Computed values

triclinic SrCaB5O9Cl·H2O (No. 1); DFT-HSE06; theoretical least direct gap 7.32 eV; theoretical band gap with spin-orbit coupling 7.15 eV
tetragonal CrCuTeO6 (No. 102); r2SCAN+U; field gradient Vzz (Cu) 4.88 ×10²¹ V/m²; field gradient's asymmetry (Cu) 0.18; quadrupole coupling size (Cu) 26.0 MHz; highest NQR line (Cu) 13.1 MHz; field gradient Vzz (Cr) 0.92 ×10²¹ V/m²; field gradient's asymmetry (Cr) 0.39
monoclinic CoTlCsBr4 (No. 11); DFT-HSE06; theoretical band gap 3.65 eV
trigonal TlNaSO4 (No. 159); r2SCAN + spin-orbit coupling; valence spin splitting 1 meV; conduction spin splitting 0.00 meV; conduction spin splitting coefficient α 0.07 eV Å
C6H18HgMnN4Sb2Se5 (P-1); r2SCAN+rVV10; electrons per atom (filled shells, C 2p) 2.8; band centre from the valence band top (filled shells, C 2p) -6.59 eV; electrons per atom (filled shells, Se 4p) 4.7; band centre from the valence band top (filled shells, Se 4p) -2.09 eV
Te2Br (Pnma); r2SCAN+rVV10; bulk modulus 22 GPa
monoclinic CeTl2S3 (No. 12); r2SCAN+rVV10; hole mass (at 7° from [10−1]) 0.44 m_e; hole mass (along b) 1.1 m_e; hole mass (at 5° from [101]) 1.3 m_e
rhombohedral Al2La4Ca (No. 166); DFT-r2SCAN; reflectance (450 nm) 60 %; reflectance (550 nm) 60 %; reflectance (633 nm) 60 %; reflectance (650 nm) 59 %
tetragonal HgCuBa2O4 (No. 123); DFT-r2SCAN; gap slope with pressure 4.6 meV/GPa; theoretical gap slope with log volume -0.33 eV; theoretical least direct gap slope with log volume -0.17 eV; log moment slope with log volume 0.13; hydrostatic bulk modulus 71.1 GPa; vs observed: HgCuBa2O4 (Hg-1201, P4/mmm): bulk modulus = 69.4 GPa (optimally doped)
cubic IrEuP (No. 198); DFT-r2SCAN; log moment slope with log volume 0.07; hydrostatic bulk modulus 117 GPa
triclinic MnYBaSe4 (No. 2); r2SCAN+rVV10; nearest neighbours (Mn–Se) 2.42 Å; nearest neighbours (Y–Se) 2.89 Å; nearest neighbours (Ba–Se) 3.19 Å
monoclinic AlAg3Ca3 (No. 12); DFT-r2SCAN; resistivity times mean free path along worst axis 35.5 ×10⁻¹⁶ Ω m²
monoclinic Pd8Cr2Mg (No. 12); DFT-r2SCAN; electrons per atom (filled shells, Cr 3d) 4.8; band centre from the Fermi level (filled shells, Cr 3d) -1.81 eV; electrons per atom (filled shells, Pd 4d) 9.4; band centre from the Fermi level (filled shells, Pd 4d) -2.73 eV
cubic Nb6TaSb (No. 200); DFT-r2SCAN; states at Fermi level with spin-orbit coupling 0.44 per eV per atom
Ba2Cu2AmNbO8 (P4/mmm); DFT-r2SCAN; states at Fermi level with spin-orbit coupling 0.23 per eV per atom
orthorhombic SnTa2Zr (No. 63); DFT-r2SCAN; electrons per atom (filled shells, Zr 4d) 3.1; band centre from the Fermi level (filled shells, Zr 4d) -1.75 eV; electrons per atom (filled shells, Ta 5d) 4.0; band centre from the Fermi level (filled shells, Ta 5d) -1.96 eV; electrons per atom (filled shells, Sn 5s) 1.3; band centre from the Fermi level (filled shells, Sn 5s) -8.19 eV